First-principles data

interstitial H near the interface of HfO2/SiO2 on Si0.5Ge0.5(001) strained to Si (1.3 Å into the amorphous SiO2 from interface 1, the upper (001) face of Si0.5Ge0.5 against SiO2, bonded to 1 Si at charge +1, bonded to 1 Si at charge -1) was studied in hybrid DFT (HSE06) (remark: one site in one model), where its total spin magnetisation in charge state -1 equals 0.00 μ_B, its distance from the H atom to its nearest bonded neighbor, Si, in the -1 charge state equals 1.465 Å and its IAO partial charge on H (charge state -1) equals -0.18 e.